We ran HSE06 on Sb4S3 [Pnma] and found that its calculated direct gap Eg^dir is 2.11 eV. When Ba5Hf4S13 [I4/mmm] is calculated with HSE06, the calculated direct gap Eg^dir is 1.77 eV. When Cu2BeGeTe4 [I-4] is calculated with HSE06, the calculated direct gap Eg^dir is 1.03 eV and the calculated band gap including spin-orbit coupling is 0.47 eV. When CrAsSe3 [C2/m] is calculated with HSE06, the calculated direct gap Eg^dir is 0.70 eV.